Relaxed structures from a DFT study of the aqueous cleavage of the Si-O bond of Si(OSiH3)(OH)2-OSiH3 (a cluster model of SiO2) by H2F3⁻; 3 further explicit waters

They can include metastable forms and fragments. Learned potentials proposed many of the starting structures.

An intermediate (3 F, 16 H, 7 O and 3 Si atoms, charge -1, singlet), relaxed in B3LYP-D4 in a continuum of water:
29
pbc="F F F"
O 0.129 1.732 -0.234
Si -0.629 0.412 0.511
O 0.302 -0.894 1.021
O -2.267 0.436 0.841
Si -3.199 0.885 2.117
O -0.948 -0.322 -1.072
Si -2.384 -0.8 -1.708
F -0.288 1.164 2.02
F 3.332 0.463 -1.949
F 1.318 -2.963 -0.721
O 2.825 1.611 0.066
O 1.242 -1.196 -2.346
O 2.796 -0.317 1.936
H 0.059 1.691 -1.2
H 1.866 -0.573 1.705
H -3.088 2.338 2.395
H -2.847 0.128 3.344
H -4.604 0.577 1.756
H -3.061 -1.835 -0.886
H -3.321 0.331 -1.925
H -2.081 -1.4 -3.035
H 3.123 0.983 -1.037
H 0.428 -1.615 0.379
H 0.438 -0.741 -1.974
H 1.846 1.77 0.004
H 1.342 -2.232 -1.449
H 1.997 -0.574 -2.223
H 2.757 -0.011 2.855
H 2.918 0.952 0.81
